formula & space group & functional & formation energy [eV/atom] \\
\hline
CuMo$_3$Te$_6$ & P3m1, No. 156 & r²SCAN+rVV10 & -0.12 \\